- SrCaInN in Cmcm, Ba substituting for Ca, 1 in 8: PBEsol density of states N(E) averaged over approximately E_F ± 0.4 eV 0.378 states/eV per atom
- (110)-oriented Sc₂ZrZn surface in P4/mmm, 6.8 Å film: HSE06 density of states N(E) averaged over approximately E_F ± 0.2 eV 1.154 states/eV per atom
- (010)-oriented Ga₂AlAsTe₃ surface in Cm, 4.1 Å film: PBEsol electron affinity (EA) 3.8 eV
- MnZn₂O₃ in Cc, neutral hydrogen at an interstitial site, 36-atom cell: AK13 (remark: doubtful) total spin moment m_s of the cell 0.038 μ_B, largest atomic spin magnetic moment 4.501 μ_B
- (112̄0)-oriented Rb₂NaMnH₆ surface in P3̄m1, 8.9 Å film: HSE06 VBM depth below vacuum 3.2 eV
- (101)-oriented TiAu₂ surface in I4/mmm, 9.5 Å film: HISS magnetization M 0.5 μB/atom
- K₂CuO₂, film, in (110) orientation,, about 11 Å thick (on the ordered crystal's own axes), with Hg for the outermost Cu: PBEsol magnetization M 0.1 μB/atom
- (112̄0)-oriented Sr₆Pt₂Au surface in P3̄1m, 11.1 Å film: r2SCAN+rVV10 (remark: doubtful) density of states N(E) averaged over approximately E_F ± 0.2 eV 0.499 states/eV per atom
- MgCdHgTe₃ in P4̄m2, neutral mercury self-interstitial, 24-atom cell, from the pure elements: PBEsol E_form 1.2 eV
- CsAgPbF6 in P312, neutral Li interstitial, 27-atom cell: r2SCAN largest atomic spin magnetic moment 0.196 μ_B
- (101̄1)-oriented SrMg₂As₂ surface in P3̄m1, 13.5 Å film: HSE06 surface formation energy 0.5 J/m2
- Ge₅Si in P31m, aluminum dopant on a silicon site, 1 in 6: r2SCAN+D3(BJ)-ATM (remark: doubtful) energy of substitution 0.1 eV
- Sr3Zn3Si2Ge in R32: r2SCAN D_calc 4.484 g/cm³, avg. NN distance r_NN 2.747 angstrom, lattice constant a 7.357 angstrom, unit-cell edge length c 13.93 angstrom, average bond length from Si to its 3 closest atoms 2.435 angstrom, average bond length from Ge to its 3 closest atoms 2.487 angstrom
- LiCl2 in P-1, (100) surface, 17.5 Å film: HISS VBM depth below vacuum 8.7 eV
- HfGe₂SiO₈ in C2/m, neutral germanium-site vacancy, 24-atom cell: r2SCAN total spin moment m_s of the cell 4 μ_B, largest atomic spin magnetic moment 0.745 μ_B
- Pt₂S₃Se in P3m1: rVV10 density of states N(E) averaged over approximately E_F ± 0.4 eV 0.194 states/eV per atom